DFT results

We ran r²SCAN+rVV10 on Eu₄OBr₆ (P6₃mc) (300 K) and found that its frequency below which heat is carried in 100 nm grains (50%) is 26 cm-1 and its frequency below which heat is carried in 100 nm grains (90%) is 104 cm-1.